Calculated properties

1. FeNi2 (space group P-6m2): DFT-PBE (remark: doubtful) unit-cell edge length c 12.30 Å
2. InN2Sc (space group P3m1), 3/3 SL: DFT-PBEsol (remark: doubtful) unit-cell edge length c 15.29 Å